First-principles data

crystal, symmetry, system, method, mass-weighted structural difference ΔQ = (Σ m_i ΔR_i²)^½ between charge states +1 and 0 [amu^½ Å], "max. atomic displacement, +1/0 [Å]"
monoclinic HfO₂, No. 14, "interstitial nitrogen atom, N↑ − N↓ equivalent to 0 μB at q = +1 and 1 μB at q = 0, higher-lying local minimum at q = +1", HISS, 7.13, 0.93